crystal & symmetry & method & enthalpy of formation [eV per atom] \\
\hline
TiTa$_2$Al$_2$ & No. 127 & SevenNet-l3i5 (machine-learned potential) & -0.2 \\